Relaxed structures from a DFT study of interstitial Pt in GaAlSb2 (P-4m2)

They can include metastable forms and reference structures, such as a clean host or a free molecule. Learned potentials proposed many of the starting structures, and made any amorphous part.

A periodic cell (Al12Ga12PtSb24, charge +4), relaxed in r2SCAN+rVV10:
49
Lattice="-4.3383 -8.6766 -6.1288 4.3383 -8.6766 6.1288 -8.6766 4.3383 6.1288" pbc="T T T"
Pt -5.276 -8.67 -3.719
Al -6.556 -6.563 -3.132
Sb -2.192 -13.043 -1.513
Sb -2.136 -8.693 -1.484
Sb -6.475 -4.423 -1.516
Sb -2.207 -4.308 -1.53
Sb -6.433 -8.683 -1.318
Ga -4.341 -12.966 0.011
Ga -8.648 -4.357 0.016
Ga -4.342 -4.384 0.017
Ga -4.23 -8.698 0.118
Sb 0.177 -15.092 1.521
Sb -8.573 -6.524 1.529
Sb 0.187 -2.26 1.509
Sb -8.607 -2.17 1.519
Sb -4.349 -2.166 1.494
Sb -4.317 -10.883 1.62
Sb -0.004 -10.827 1.574
Sb -4.276 -6.503 1.589
Sb 0.031 -6.526 1.554
Al -2.184 -2.127 2.983
Al -2.147 -10.867 3.118
Al -6.517 -10.845 3.105
Al -10.713 -6.518 3.105
Al -6.447 -6.533 3.101
Al -2.113 -6.482 3.095
Al -10.724 -2.187 3.119
Al -6.477 -2.206 3.07
Sb -2.173 -8.666 4.628
Sb 2.117 -8.662 4.586
Sb -6.495 -4.353 4.62
Sb -2.121 -4.263 4.596
Sb -6.536 0.015 4.564
Sb -6.512 -13.009 4.699
Sb -6.485 -8.699 4.66
Ga -8.726 -0.115 6.047
Ga -0.027 -8.661 6.132
Ga 4.247 -8.682 6.074
Ga -8.715 -8.562 6.064
Ga -8.649 -4.345 6.129
Ga -4.318 -4.327 6.081
Ga -4.453 -0.009 6.138
Ga -4.318 -8.664 6.152
Sb -4.32 -6.476 7.635
Sb -0.048 -6.481 7.641
Sb -4.286 -2.191 7.637
Al -6.481 -6.491 9.163
Al -2.202 -6.46 9.2
Al -6.458 -2.156 9.158

A periodic cell (Al12Ga12PtSb24, charge +2), relaxed in r2SCAN+rVV10:
49
Lattice="-4.3383 -8.6766 -6.1288 4.3383 -8.6766 6.1288 -8.6766 4.3383 6.1288" pbc="T T T"
Al -6.571 -6.522 -3.054
Sb -2.202 -13.008 -1.53
Sb -6.467 -8.697 -1.519
Sb -2.156 -8.712 -1.455
Sb -6.445 -4.362 -1.5
Sb -2.11 -4.339 -1.48
Ga -4.352 -13.001 0.003
Ga -4.333 -8.716 0.04
Ga -4.282 -4.363 0.007
Ga -8.568 -4.385 0.054
Sb -8.685 -6.574 1.525
Sb -4.288 -6.532 1.526
Sb 0.056 -6.526 1.533
Sb -8.663 -2.195 1.54
Sb -4.327 -2.196 1.53
Sb -4.374 -10.879 1.613
Sb 0.007 -10.891 1.569
Sb 0.024 -2.159 1.563
Sb 0.036 -15.2 1.677
Al -6.499 -6.504 2.964
Al -6.583 -10.872 3.058
Al -2.168 -10.877 3.09
Al -10.824 -6.489 3.082
Al -2.117 -6.525 3.053
Al -10.77 -2.191 3.144
Al -6.495 -2.19 3.058
Al -2.167 -2.175 3.061
Sb -2.121 -8.689 4.602
Sb 2.168 -8.698 4.572
Sb -6.51 -4.384 4.597
Sb -2.146 -4.355 4.589
Sb -6.495 0.009 4.592
Sb -6.384 -13.178 4.671
Sb -6.402 -8.567 4.669
Pt -7.557 -10.876 5.344
Ga 0.034 -8.727 6.108
Ga -8.702 -8.646 6.071
Ga -8.643 -4.376 6.14
Ga -4.323 -4.367 6.065
Ga -8.621 0.006 6.143
Ga -4.317 -0.012 6.072
Ga -4.235 -8.696 6.163
Sb -4.354 -6.498 7.629
Sb 0.009 -6.533 7.599
Sb -4.335 -2.194 7.589
Al -2.175 -6.545 9.079
Al -6.486 -6.55 9.197
Al -6.449 -2.168 9.188
Ga -4.352 -4.405 12.2

A periodic cell (Al12Ga12PtSb24, charge +2, atomic moments summing to 1.1 μB), relaxed in r2SCAN+rVV10:
49
Lattice="-4.3383 -8.6766 -6.1288 4.3383 -8.6766 6.1288 -8.6766 4.3383 6.1288" pbc="T T T"
Pt -5.346 -8.671 -3.757
Al -6.523 -6.542 -3.092
Sb -2.192 -13.039 -1.522
Sb -2.154 -8.688 -1.5
Sb -6.468 -4.391 -1.516
Sb -2.199 -4.324 -1.545
Sb -6.47 -8.676 -1.327
Ga -4.333 -12.98 0.029
Ga -8.637 -4.353 0.014
Ga -4.329 -4.364 0.02
Ga -4.255 -8.686 0.101
Sb 0.146 -15.081 1.515
Sb -0.001 -10.838 1.542
Sb -8.6 -6.514 1.537
Sb 0.024 -6.526 1.535
Sb 0.15 -2.287 1.509
Sb -8.617 -2.171 1.519
Sb -4.326 -2.17 1.512
Sb -4.314 -10.868 1.602
Sb -4.273 -6.495 1.576
Al -2.166 -2.139 3.034
Al -2.141 -10.86 3.109
Al -6.507 -10.842 3.104
Al -10.748 -6.517 3.101
Al -6.448 -6.516 3.09
Al -2.114 -6.484 3.1
Al -10.749 -2.187 3.098
Al -6.472 -2.2 3.065
Sb -6.479 -8.681 4.635
Sb -2.151 -8.67 4.624
Sb 2.144 -8.675 4.593
Sb -6.487 -4.346 4.619
Sb -2.121 -4.285 4.609
Sb -6.532 0.005 4.563
Sb -6.498 -13.008 4.671
Ga -8.72 -0.1 6.049
Ga -4.311 -8.669 6.146
Ga 4.293 -8.693 6.094
Ga -8.703 -8.588 6.056
Ga -8.657 -4.346 6.124
Ga -4.31 -4.333 6.109
Ga 0 -8.662 6.151
Ga -4.454 -0.004 6.159
Sb -4.322 -6.493 7.644
Sb -0.021 -6.483 7.66
Sb -4.303 -2.184 7.652
Al -6.493 -6.498 9.168
Al -2.185 -6.469 9.204
Al -6.477 -2.171 9.175

A periodic cell (Al12Ga12PtSb24), relaxed in r2SCAN+rVV10:
49
Lattice="-4.3383 -8.6766 -6.1288 4.3383 -8.6766 6.1288 -8.6766 4.3383 6.1288" pbc="T T T"
Al -6.495 -6.56 -3.096
Al -2.168 -6.559 -3.049
Pt -4.347 -7.633 -2.358
Sb -6.538 -4.375 -1.586
Sb -2.157 -13.062 -1.539
Sb -6.679 -8.788 -1.547
Sb -2.018 -8.778 -1.492
Sb -2.15 -4.377 -1.526
Ga -4.366 -4.398 -0.07
Ga -4.366 -8.699 -0.034
Ga -8.676 -4.338 -0.027
Ga -0.003 -4.269 0.014
Sb 0.04 -15.156 1.353
Sb -4.351 -10.878 1.454
Sb -8.673 -6.485 1.533
Sb -4.356 -6.541 1.492
Sb -8.696 -2.196 1.52
Sb -4.368 -2.246 1.476
Sb 0.001 -2.101 1.536
Sb 0.014 -10.793 1.561
Sb 0.011 -6.427 1.56
Al -6.497 -10.866 3.04
Al -2.204 -10.864 3.039
Al -2.195 -6.55 3.049
Al -2.208 -2.234 3.018
Al -10.839 -6.551 3.063
Al -6.499 -6.535 3.067
Al -6.514 -2.2 3.054
Sb -6.482 -13.053 4.546
Sb -6.495 -8.703 4.595
Sb -2.181 -8.713 4.583
Sb 2.155 -8.741 4.575
Sb -6.489 -4.361 4.598
Sb -2.164 -4.386 4.569
Sb -6.525 -0.027 4.594
Ga -4.333 -8.703 6.133
Ga -0.008 -8.746 6.104
Ga -8.67 -8.544 6.101
Ga -4.316 -4.362 6.112
Ga -0.001 -4.394 6.092
Ga -8.572 -4.257 6.225
Ga -4.424 0.014 6.21
Sb 0.031 -6.568 7.601
Sb -4.31 -6.53 7.637
Sb -4.34 -2.203 7.648
Al -6.47 -6.566 9.189
Al -2.124 -6.554 9.159
Al -6.49 -2.221 9.209
Ga -4.327 -4.344 12.174

A periodic cell (Al12Ga12PtSb24, charge -2), relaxed in r2SCAN+rVV10:
49
Lattice="-4.3383 -8.6766 -6.1288 4.3383 -8.6766 6.1288 -8.6766 4.3383 6.1288" pbc="T T T"
Al -2.236 -10.784 -3.141
Al -2.274 -6.563 -3.126
Al -6.605 -6.481 -3.065
Sb -2.2 -12.977 -1.592
Sb -6.52 -8.693 -1.574
Sb -2.196 -4.383 -1.577
Sb -6.498 -4.321 -1.521
Sb -2.224 -8.681 -1.392
Ga -0.049 -4.41 -0.053
Ga -8.704 -4.305 -0.067
Ga -0.074 -12.979 -0.032
Ga -4.32 -4.334 -0.004
Ga -4.407 -8.671 0.059
Ga -0.034 -8.674 0.062
Ga -12.224 -4.359 0.584
Sb -0.135 -15.075 1.527
Sb -4.388 -10.871 1.51
Sb 0.004 -10.859 1.526
Sb -8.627 -6.623 1.467
Sb -4.37 -6.483 1.546
Sb 0.022 -6.494 1.538
Sb -0.097 -2.338 1.522
Sb -4.367 -2.153 1.488
Sb -8.662 -2.006 1.505
Pt -10.152 -4.327 1.974
Al -2.191 -10.851 3.032
Al -6.576 -10.84 2.987
Al -2.169 -6.492 3.033
Al -2.225 -2.209 3.049
Al -6.526 -2.142 3.029
Al 2.124 -10.792 3.139
Al 2.153 -6.578 3.144
Al -6.542 -6.516 3.071
Sb -6.48 -13.017 4.445
Sb -2.138 -8.668 4.548
Sb -6.551 0.028 4.55
Sb -6.559 -8.701 4.574
Sb -2.225 -4.353 4.614
Sb -6.588 -4.323 4.571
Sb 2.405 -8.691 4.726
Ga 0.102 -8.689 6.02
Ga -4.348 -8.627 6.025
Ga -4.377 -0.052 6.039
Ga -4.415 -4.351 6.114
Ga -0.01 -4.354 6.098
Sb -4.445 -6.518 7.607
Sb -0.055 -6.544 7.596
Sb -4.418 -2.177 7.607
Al -2.241 -6.515 9.083

A periodic cell (Al12Ga12PtSb24, charge -4), relaxed in r2SCAN+rVV10:
49
Lattice="-4.3383 -8.6766 -6.1288 4.3383 -8.6766 6.1288 -8.6766 4.3383 6.1288" pbc="T T T"
Al -2.317 -10.494 -3.275
Al -6.624 -6.436 -3.042
Sb -2.283 -12.851 -1.659
Sb -2.143 -4.536 -1.746
Sb -6.515 -8.677 -1.567
Sb -6.554 -4.311 -1.451
Sb -2.34 -8.691 -1.334
Ga -4.226 -4.32 -0.168
Ga -0.114 -12.944 -0.095
Ga -0.108 -8.67 0.099
Ga -4.461 -8.679 0.167
Ga -12.443 -4.346 0.346
Ga -7.402 -4.357 1.151
Pt -10.051 -4.43 1.285
Sb -4.384 -2.17 1.442
Sb -0.2 -15.072 1.475
Sb -0.064 -10.863 1.547
Sb -0.019 -6.458 1.525
Sb -4.372 -6.419 1.519
Sb -0.188 -2.314 1.476
Sb -8.767 -1.943 1.468
Sb -4.468 -10.878 1.596
Sb -8.763 -6.824 1.589
Al -10.969 -2.616 2.781
Al -6.601 -2.264 2.922
Al -2.196 -6.465 3.041
Al -6.576 -6.349 2.976
Al -2.238 -10.874 3.082
Al 2.113 -10.866 3.107
Al 2.123 -6.5 3.13
Al -2.279 -2.2 3.051
Al -6.624 -10.9 3.158
Sb -6.574 -8.589 4.513
Sb -2.12 -8.649 4.543
Sb -6.552 -0.049 4.482
Sb -6.1 -13.033 4.615
Sb 2.391 -8.693 4.639
Sb -2.266 -4.336 4.646
Sb -6.646 -4.302 4.655
Ga 0.123 -8.664 6.049
Ga -4.371 -8.581 5.974
Ga -8.735 -0.058 6.001
Ga -4.398 -0.104 5.994
Ga -0.016 -4.351 6.133
Ga -4.457 -4.337 6.173
Sb -4.431 -6.518 7.614
Sb -0.102 -6.544 7.645
Sb -4.407 -2.16 7.647
Al -2.276 -6.452 9.202

A periodic cell (Al12Ga12PtSb24, charge -3, atomic moments summing to 0.4 μB), relaxed in r2SCAN+rVV10:
49
Lattice="-4.3383 -8.6766 -6.1288 4.3383 -8.6766 6.1288 -8.6766 4.3383 6.1288" pbc="T T T"
Al -2.233 -10.791 -3.146
Al -2.283 -6.57 -3.129
Al -6.615 -6.473 -3.072
Sb -2.178 -12.977 -1.595
Sb -6.507 -8.694 -1.598
Sb -2.173 -4.391 -1.583
Sb -6.499 -4.32 -1.528
Sb -2.249 -8.687 -1.389
Ga -0.048 -12.959 -0.019
Ga -8.697 -4.298 -0.049
Ga -4.303 -4.337 -0.01
Ga -4.422 -8.667 0.068
Ga -0.059 -8.666 0.063
Ga -12.2 -4.356 0.635
Sb -8.623 -6.621 1.449
Sb -0.148 -15.06 1.524
Sb -4.405 -10.865 1.515
Sb -0.008 -10.841 1.528
Sb 0.017 -6.494 1.54
Sb -0.103 -2.349 1.522
Sb -4.375 -2.147 1.479
Sb -8.665 -2.001 1.496
Sb -4.384 -6.485 1.551
Pt -10.123 -4.332 2.014
Al -2.2 -10.854 3.026
Al -6.587 -10.845 2.998
Al -2.174 -6.485 3.025
Al -2.229 -2.216 3.042
Al -6.53 -2.135 3.021
Al 2.119 -10.799 3.138
Al 2.155 -6.58 3.143
Al -6.554 -6.523 3.071
Sb -6.485 -13.021 4.457
Sb -2.136 -8.666 4.524
Sb -6.537 -8.699 4.578
Sb -2.24 -4.352 4.609
Sb -6.618 -4.321 4.552
Sb -6.524 0.023 4.551
Sb 2.403 -8.696 4.729
Ga 0.096 -8.694 6.008
Ga -4.317 -8.616 6.039
Ga -4.342 -0.065 6.049
Ga -4.443 -4.357 6.112
Ga -0.003 -4.349 6.091
Ga -8.697 -0.078 6.079
Sb -4.451 -6.515 7.613
Sb -0.068 -6.549 7.583
Sb -4.424 -2.19 7.604
Al -2.242 -6.518 9.089

A periodic cell (Al12Ga12PtSb24, charge -1, atomic moments summing to 0.5 μB), relaxed in r2SCAN+rVV10 with forces of up to 0.14 eV/Å left:
49
Lattice="-4.3383 -8.6766 -6.1288 4.3383 -8.6766 6.1288 -8.6766 4.3383 6.1288" pbc="T T T"
Al -2.214 -10.847 -3.089
Al -6.605 -6.489 -3.073
Al -2.238 -6.508 -3.086
Sb -2.182 -13.011 -1.555
Sb -6.555 -8.69 -1.579
Sb -6.489 -4.324 -1.535
Sb -2.179 -4.348 -1.547
Sb -2.222 -8.675 -1.42
Ga -8.686 -4.327 -0.08
Ga -0.044 -12.972 -0.014
Ga -4.441 -8.678 0.02
Ga -0.021 -8.671 0.042
Ga -0.031 -4.39 -0.029
Ga -4.321 -4.335 -0.003
Ga -12.298 -4.342 0.527
Sb -4.383 -10.863 1.496
Sb 0.001 -10.843 1.54
Sb -8.653 -6.622 1.465
Sb -4.366 -6.499 1.522
Sb 0.019 -6.502 1.54
Sb -4.377 -2.149 1.48
Sb -8.679 -2.04 1.48
Sb -0.089 -15.071 1.559
Sb -0.063 -2.305 1.551
Pt -10.152 -4.339 2.005
Al -6.572 -10.832 2.987
Al -2.2 -10.842 3.033
Al -2.177 -6.503 3.032
Al -6.536 -2.162 3.023
Al -2.236 -2.196 3.043
Al 2.139 -10.778 3.134
Al 2.155 -6.588 3.14
Al -6.539 -6.508 3.051
Sb -6.475 -13.016 4.462
Sb -6.567 0.012 4.539
Sb -6.563 -8.69 4.559
Sb -2.152 -8.671 4.557
Sb -2.216 -4.35 4.595
Sb -6.576 -4.33 4.566
Sb 2.398 -8.687 4.743
Ga 0.085 -8.682 6.024
Ga -4.366 -8.625 6.018
Ga -4.409 -0.064 6.036
Ga -4.401 -4.354 6.103
Ga -0.014 -4.351 6.095
Sb -4.434 -6.518 7.606
Sb -0.056 -6.535 7.596
Sb -4.416 -2.184 7.608
Al -2.24 -6.523 9.095

A periodic cell (Al12Ga12PtSb24, charge +1, atomic moments summing to 0.6 μB), relaxed in r2SCAN+rVV10:
49
Lattice="-4.3383 -8.6766 -6.1288 4.3383 -8.6766 6.1288 -8.6766 4.3383 6.1288" pbc="T T T"
Al -6.586 -6.52 -3.044
Sb -2.193 -13.012 -1.526
Sb -6.474 -8.694 -1.525
Sb -2.14 -8.706 -1.47
Sb -6.449 -4.359 -1.504
Sb -2.101 -4.346 -1.486
Ga -4.349 -13.007 0.007
Ga -0.024 -13.017 -0.022
Ga -4.324 -8.708 0.027
Ga -8.582 -4.371 0.045
Ga -4.279 -4.362 0.006
Sb 0.024 -10.893 1.549
Sb -8.682 -6.563 1.513
Sb -4.302 -6.53 1.527
Sb 0.053 -6.529 1.545
Sb -8.667 -2.189 1.532
Sb -4.321 -2.198 1.528
Sb 0.039 -2.165 1.545
Sb -4.344 -10.867 1.576
Sb 0.013 -15.211 1.688
Al -6.513 -6.496 2.986
Al -6.54 -10.862 3.053
Al -2.153 -10.875 3.083
Al -10.818 -6.497 3.086
Al -2.13 -6.525 3.062
Al -10.782 -2.19 3.136
Al -6.495 -2.193 3.059
Al -2.152 -2.175 3.058
Sb -6.371 -13.147 4.619
Sb -2.123 -8.693 4.6
Sb 2.174 -8.702 4.59
Sb -6.4 -8.583 4.631
Sb -6.513 -4.374 4.592
Sb -2.149 -4.351 4.587
Sb -6.491 -0.013 4.592
Pt -7.603 -10.873 5.311
Ga 0.028 -8.721 6.123
Ga -4.33 -4.354 6.074
Ga -4.316 -0.026 6.087
Ga -8.675 4.289 6.097
Ga -4.253 -8.692 6.155
Ga -8.643 -4.371 6.155
Ga -8.618 -0.009 6.156
Sb -4.355 -6.498 7.624
Sb -0.015 -6.531 7.616
Sb -4.328 -2.194 7.605
Al -2.199 -6.564 9.114
Al -6.484 -6.546 9.205
Al -6.446 -2.176 9.209

A periodic cell (Al12Ga12PtSb24, charge +3, atomic moments summing to 0.5 μB), relaxed in r2SCAN+rVV10:
49
Lattice="-4.3383 -8.6766 -6.1288 4.3383 -8.6766 6.1288 -8.6766 4.3383 6.1288" pbc="T T T"
Pt -5.317 -8.676 -3.718
Al -6.528 -6.527 -3.137
Sb -2.192 -13.041 -1.513
Sb -2.146 -8.684 -1.489
Sb -6.488 -4.412 -1.496
Sb -2.195 -4.314 -1.539
Sb -6.44 -8.685 -1.323
Ga -4.336 -12.976 0.019
Ga -8.656 -4.352 0.02
Ga -4.33 -4.376 0.005
Ga -4.236 -8.694 0.115
Sb 0.129 -15.056 1.546
Sb -8.599 -6.516 1.539
Sb 0.027 -6.509 1.545
Sb 0.149 -2.298 1.54
Sb -8.62 -2.169 1.523
Sb -4.341 -2.177 1.493
Sb -4.317 -10.882 1.617
Sb -0.002 -10.842 1.552
Sb -4.276 -6.492 1.581
Al -2.17 -2.16 2.984
Al -6.513 -10.854 3.104
Al -2.14 -10.875 3.11
Al -10.737 -6.518 3.11
Al -6.451 -6.517 3.087
Al -2.115 -6.474 3.095
Al -10.748 -2.181 3.101
Al -6.473 -2.21 3.057
Sb -6.465 -8.686 4.63
Sb -2.151 -8.67 4.62
Sb 2.141 -8.67 4.593
Sb -6.494 -4.348 4.626
Sb -2.135 -4.271 4.623
Sb -6.515 0.002 4.552
Sb -6.525 -13.014 4.7
Ga -8.687 -8.58 6.032
Ga -8.701 -0.093 6.025
Ga -4.304 -8.67 6.14
Ga -0.004 -8.663 6.135
Ga 4.266 -8.68 6.108
Ga -8.655 -4.339 6.128
Ga -4.321 -4.332 6.108
Ga -4.435 -0.002 6.137
Sb -4.321 -6.493 7.643
Sb -0.037 -6.484 7.65
Sb -4.298 -2.182 7.649
Al -6.487 -6.495 9.161
Al -2.191 -6.463 9.201
Al -6.468 -2.16 9.168

A periodic cell (Al12Ga12PtSb24, charge +2, atomic moments summing to 1.1 μB), relaxed in r2SCAN+rVV10:
49
Lattice="-4.3383 -8.6766 -6.1288 4.3383 -8.6766 6.1288 -8.6766 4.3383 6.1288" pbc="T T T"
Al -6.61 -6.529 -3.046
Sb -2.211 -13.008 -1.526
Sb -6.468 -8.701 -1.529
Sb -2.147 -8.707 -1.462
Sb -6.424 -4.369 -1.511
Sb -2.102 -4.353 -1.483
Ga -0.055 -13.043 -0.024
Ga -4.332 -8.697 0.029
Ga -8.552 -4.367 0.049
Ga -4.273 -4.372 0.015
Sb 0.038 -10.895 1.525
Sb -8.679 -6.567 1.511
Sb -4.311 -6.537 1.544
Sb 0.037 -6.525 1.545
Sb -8.648 -2.194 1.54
Sb -4.312 -2.202 1.523
Sb 0.056 -2.16 1.516
Sb -4.337 -10.863 1.575
Sb 0.017 -15.204 1.7
Al -6.563 -10.87 3.028
Al -6.527 -6.482 3.006
Al -2.139 -2.169 3.037
Al -2.143 -10.887 3.074
Al -10.82 -6.487 3.081
Al -2.136 -6.519 3.068
Al -10.77 -2.194 3.14
Al -6.477 -2.196 3.062
Sb -6.333 -13.124 4.614
Sb -2.111 -8.698 4.589
Sb 2.155 -8.69 4.588
Sb -6.362 -8.617 4.623
Sb -6.517 -4.365 4.606
Sb -2.158 -4.337 4.58
Sb -6.489 -0.022 4.599
Pt -7.563 -10.876 5.348
Ga 0.015 -8.725 6.133
Ga 4.304 -8.699 6.099
Ga -4.333 -4.352 6.074
Ga -0.034 -4.324 6.134
Ga -8.619 -0.018 6.149
Ga -4.314 -0.022 6.08
Ga -4.226 -8.705 6.163
Ga -8.65 -4.358 6.154
Sb -4.357 -6.497 7.624
Sb -0.03 -6.518 7.612
Sb -4.35 -2.189 7.598
Al -2.212 -6.578 9.13
Al -6.488 -6.553 9.209
Al -6.469 -2.169 9.204

A periodic cell (Al12Ga12PtSb24, charge +1, atomic moments summing to 0.6 μB), relaxed in r2SCAN+rVV10:
49
Lattice="-4.3383 -8.6766 -6.1288 4.3383 -8.6766 6.1288 -8.6766 4.3383 6.1288" pbc="T T T"
Pt -5.429 -8.675 -3.766
Al -6.514 -6.5 -3.117
Sb -2.201 -13.028 -1.55
Sb -2.208 -4.32 -1.566
Sb -2.185 -8.672 -1.533
Sb -6.511 -4.384 -1.509
Sb -6.489 -8.676 -1.341
Ga -4.337 -12.99 0.005
Ga -4.344 -4.358 -0.009
Ga -8.673 -4.341 0.007
Ga -4.272 -8.684 0.084
Sb 0.069 -15.03 1.525
Sb -0.013 -10.851 1.506
Sb -8.648 -6.506 1.529
Sb 0.006 -6.504 1.507
Sb 0.08 -2.314 1.513
Sb -8.655 -2.161 1.507
Sb -4.339 -2.185 1.494
Sb -4.321 -10.874 1.578
Sb -4.292 -6.484 1.553
Al -6.49 -2.202 3.032
Al -2.167 -2.172 3.016
Al -6.514 -10.857 3.078
Al -2.147 -10.875 3.088
Al -10.805 -6.51 3.075
Al -6.474 -6.5 3.054
Al -2.133 -6.469 3.083
Al -10.8 -2.161 3.061
Sb -6.529 -0.005 4.526
Sb -6.474 -8.67 4.58
Sb -2.148 -8.671 4.595
Sb 2.145 -8.674 4.582
Sb -6.507 -4.34 4.605
Sb -2.154 -4.289 4.617
Sb -6.536 -13.011 4.658
Ga -8.687 -8.606 6.005
Ga -8.709 -0.074 6.006
Ga -4.316 -8.67 6.112
Ga 0.001 -8.666 6.137
Ga 4.283 -8.67 6.125
Ga -8.687 -4.339 6.105
Ga -4.332 -4.338 6.112
Ga -4.456 0.004 6.135
Sb -4.339 -6.505 7.633
Sb -0.027 -6.482 7.644
Sb -4.327 -2.175 7.641
Al -6.511 -6.496 9.152
Al -2.189 -6.467 9.183
Al -6.5 -2.171 9.162

A periodic cell (Al12Ga12PtSb24), relaxed in r2SCAN+rVV10 with forces of up to 0.12 eV/Å left:
49
Lattice="-4.3383 -8.6766 -6.1288 4.3383 -8.6766 6.1288 -8.6766 4.3383 6.1288" pbc="T T T"
Al -6.488 -6.557 -3.035
Sb -2.096 -13.04 -1.527
Sb -6.513 -8.728 -1.508
Sb -2.092 -8.702 -1.536
Sb -6.505 -4.37 -1.516
Sb -2.167 -4.381 -1.513
Ga -4.28 -8.763 -0.075
Ga -4.208 -13.015 0.04
Ga -12.965 -4.369 0.022
Ga -8.657 -4.365 0.031
Ga -4.347 -4.345 -0.006
Ga -0.03 -4.365 0.061
Sb 0.015 -15.227 1.549
Sb -4.285 -10.85 1.55
Sb 0.036 -10.871 1.53
Sb -4.418 -6.634 1.5
Sb -8.648 -6.543 1.535
Sb -8.658 -2.191 1.539
Sb -4.414 -2.055 1.497
Sb 0.031 -6.556 1.55
Sb 0.017 -2.182 1.556
Pt -3.133 -4.329 2.246
Al -6.463 -10.865 3.085
Al -2.12 -10.859 3.091
Al -10.81 -6.533 3.068
Al -6.506 -6.549 3.104
Al -2.167 -6.523 3.053
Al -10.824 -2.192 3.069
Al -6.511 -2.166 3.109
Al -2.166 -2.2 3.085
Sb -6.469 -13.037 4.613
Sb -6.479 -8.712 4.639
Sb -2.158 -8.677 4.597
Sb 2.247 -8.707 4.588
Sb -6.442 -4.361 4.604
Sb -6.529 -0.013 4.655
Sb -2.123 -4.403 4.763
Ga 0.062 -8.611 6.048
Ga -8.607 -4.363 6.136
Ga -4.338 -0.033 6.15
Ga -8.637 -8.72 6.169
Ga -4.304 -8.698 6.154
Ga -4.327 -4.369 6.197
Sb -4.311 -6.547 7.691
Sb 0.033 -6.523 7.673
Sb -4.299 -2.186 7.684
Al -6.483 -6.557 9.213
Al -2.137 -6.54 9.223
Al -6.47 -2.194 9.201

A periodic cell (Al12Ga12PtSb24), relaxed in r2SCAN+rVV10 with forces of up to 0.22 eV/Å left:
49
Lattice="-4.3383 -8.6766 -6.1288 4.3383 -8.6766 6.1288 -8.6766 4.3383 6.1288" pbc="T T T"
Al -6.485 -6.494 -3.092
Sb -2.157 -12.998 -1.572
Sb -2.141 -8.668 -1.567
Sb -1.941 -4.397 -1.642
Sb -6.508 -4.325 -1.568
Sb -6.436 -8.64 -1.532
Pt -3.301 -2.233 -0.933
Ga -4.319 -4.338 -0.063
Ga -4.297 -12.997 -0.005
Ga -4.277 -8.653 -0.006
Ga -8.609 -8.65 -0.021
Ga -8.661 -4.318 -0.035
Sb 0.004 -15.128 1.471
Sb -4.283 -10.822 1.508
Sb 0.036 -10.818 1.465
Sb -8.641 -6.477 1.488
Sb -4.265 -6.46 1.481
Sb 0.019 -6.505 1.483
Sb -8.693 -2.141 1.469
Sb 0.031 -2.132 1.487
Sb -4.34 -2.145 1.646
Al -6.461 -10.806 3.034
Al -10.815 -6.493 3.03
Al -6.459 -6.446 3.012
Al -10.871 -2.202 2.992
Al -2.101 -10.813 3.057
Al -2.122 -6.459 3.056
Al -6.575 -2.129 3.062
Al -2.104 -2.124 3.067
Sb -6.483 -8.625 4.546
Sb -6.48 -12.972 4.569
Sb -2.185 -8.633 4.58
Sb 2.237 -8.553 4.607
Sb -6.476 -4.298 4.574
Sb -2.106 -4.296 4.583
Sb -6.437 0.035 4.589
Ga -8.617 -12.974 6.118
Ga -0.043 -8.679 6.141
Ga -8.658 -8.631 6.059
Ga -4.35 -8.617 6.114
Ga -8.652 -4.325 6.079
Ga -4.287 -4.291 6.088
Ga -8.574 0.022 6.138
Sb 0.028 -6.5 7.634
Sb -4.298 -6.441 7.623
Sb -4.294 -2.142 7.626
Al -6.465 -6.454 9.138
Al -6.498 -2.125 9.116
Al -2.137 -6.474 9.18

A periodic cell (Al12Ga12PtSb24, charge -1, atomic moments summing to 0.5 μB), relaxed in r2SCAN+rVV10 with forces of up to 0.11 eV/Å left:
49
Lattice="-4.3383 -8.6766 -6.1288 4.3383 -8.6766 6.1288 -8.6766 4.3383 6.1288" pbc="T T T"
Al -2.145 -10.938 -3.025
Al -6.492 -6.484 -3.011
Al -2.169 -6.542 -3.014
Sb -2.156 -13.15 -1.534
Sb -6.499 -8.665 -1.483
Sb -2.174 -8.745 -1.53
Sb -6.459 -4.321 -1.486
Sb -2.164 -4.473 -1.353
Ga -4.295 -13.036 0.031
Ga -0.029 -12.957 0.042
Ga -4.32 -8.682 0.033
Ga -0.026 -8.604 0.006
Ga -8.638 -4.308 0.035
Ga -8.658 -8.633 0.061
Ga -4.332 -4.33 0.121
Ga 0.025 -4.317 0.107
Sb -0.06 -15.296 1.514
Sb -4.329 -10.858 1.543
Sb -0.092 -10.764 1.502
Sb -8.652 -6.47 1.563
Sb -4.328 -6.523 1.582
Sb 0.026 -6.501 1.579
Sb -8.58 -2.19 1.593
Sb -4.311 -2.132 1.584
Sb 0.042 -2.129 1.553
Al -6.489 -10.822 3.08
Al -2.185 -10.82 3.117
Al 2.181 -6.703 3.133
Al -2.151 -6.516 3.114
Al -6.49 -6.428 3.107
Al -2.123 -2.149 3.093
Al -6.446 -2.092 3.161
Sb 2.161 -9.023 4.438
Sb -6.471 -12.965 4.645
Sb -6.478 -8.626 4.556
Sb -2.123 -4.321 4.62
Sb -2.155 -8.677 4.661
Sb -6.487 -4.28 4.661
Sb -6.499 0.073 4.673
Ga 4.268 -8.725 6.033
Ga 0.1 -8.703 6.089
Ga -4.286 -4.239 6.148
Ga -4.309 -8.555 6.218
Pt -6.528 -9.314 7.308
Sb 0.046 -6.54 7.66
Sb -4.242 -6.368 7.681
Sb -4.337 -2.122 7.699
Al -6.511 -7.165 8.818
Al -2.102 -6.452 9.237
